Computed values

With DFT-r2SCAN, we obtain for the Fe-Be pair (Fe(Ga)–Be(i)) in gallium nitride (charge +1, Cs symmetry, local vibrational mode: the 7th highest of 7, in a phonon gap) a fractional contribution to the kinetic energy of the mode from one nitrogen atom located 1.79 Å from the defect beryllium of 0.36, a fraction of the mode's kinetic energy localized on the defect's Be atom of 0.25, a fraction of the mode's kinetic energy on an N atom 1.64 Å from the defect's Be (larger fraction of 2 such atoms) of 0.13, a proportion of the vibrational mode's kinetic energy carried by an N neighbour 1.64 Å away from the Be of the defect (lesser share of 2 such neighbours) of 0.12, a kinetic energy distribution (KED) fraction for one iron atom 2.23 Å from the defect's beryllium of 0.04 and an angle between the c axis and the displacement of the defect Be atom of 50 deg.